Computed values

1. HfTaNbC2 in #44: MACE-MPA-0 (machine-learned potential) enthalpy of formation -0.71 eV atom⁻¹